First-principles data

Crystal, Case, Functional, Ti–N bond length to the surface before the recoil [Å], ⟨d(O-Ti)⟩ to the surface before the kick [Å], Mean Ti–O bond distance within the group prior to the kick [Å], Total QTAIM charge of the group prior to recoil [e], Atoms-in-molecules (AIM) charge on the kicked Ti before the impulse [e], Mean partial charge from Bader analysis on the nitrogen attached to it before momentum transfer [e]
initially clean TiN(100) surface with O added to a coverage of 8.4 × 10¹⁴ cm⁻², "recoil ejection of TiO4 from the surface, whole TiO₄ group kicked away from the surface along its normal, ligands shared with neighbours included, 1 Ti-N and 4 O-Ti surface bonds, Ti 0.25 Å below the topmost atom, 0.71 nm² slab cell at 0 K", r2SCAN meta-GGA, 1.92, 1.77, 1.94, -2.05, 2.17, -1.44